| Formula | Space group | Case | Functional | Remark | Result |
|---|---|---|---|---|---|
| ZrTiSSe3 | Pm | uniaxially strained by +1.5% along [001], zero transverse strain | r2SCAN+rVV10 | - | energy relative to the unstrained cell 1.800 meV/atom; uniaxial stress, positive in tension 1.828 GPa |
| InAl3N3As | P3m1 | - | HSE06 | doubtful: it includes the strain energy of another functional's geometry | energy of formation -0.61 eV per atom |